First-principles data

At the Tersoff (force field) level, hexagonal-diamond Ge [P63/mmc] (-1.5% uniaxial strain along [11-20]) shows a ΔE vs. the undeformed cell of 2.320 meV atom⁻¹ and an axial stress under uniaxial loading (tensile positive) of -2.167 GPa. According to PBEsol, AlBNAs [R3m] (-1.5% biaxial strain in the (0001) plane) has a ΔE vs. the undeformed cell of 7.258 meV atom⁻¹ and an average in-plane normal stress (+ tensile, − compressive) of -6.293 GPa. According to r2SCAN, antiperovskite PbCa3O [Pm-3m, cubic] (uniaxial strain ε = +2% along [110]) has a ΔE vs. the undeformed cell of 3.042 meV atom⁻¹ and an axial stress under uniaxial loading (tensile positive) of 2.252 GPa. According to PBEsol, Pb2AsTaO6 [Amm2, orthorhombic] (uniaxial strain ε = -1% along [001]) has a ΔE vs. the undeformed cell of 0.451 meV atom⁻¹ and an axial stress under uniaxial loading (tensile positive) of -0.672 GPa. According to vdW-DF-cx, Zr4CuLiSb6 [I-42m, tetragonal] (ε = -3% along [110], all other strain components zero) (remark: doubtful) has a ΔE vs. the undeformed cell of 8.040 meV atom⁻¹. At the r2SCAN level, SnSi4 [R3m, rhombohedral] ((0001) plane strained biaxially by +1.5%) shows a ΔE vs. the undeformed cell of 5.792 meV atom⁻¹ and an average in-plane normal stress (+ tensile, − compressive) of 2.642 GPa. According to rVV10, ZnPbO2 [P4mm, tetragonal] (uniaxial strain ε = -1.2% along [110]) (remark: doubtful: it includes the strain energy of another functional's geometry) has a ΔE vs. the undeformed cell of 3.401 meV atom⁻¹. At the r2SCAN level, SiGe [Cm] (-0.8% biaxial strain in the (010) plane) shows a ΔE vs. the undeformed cell of 1.758 meV atom⁻¹ and an average in-plane normal stress (+ tensile, − compressive) of -1.627 GPa.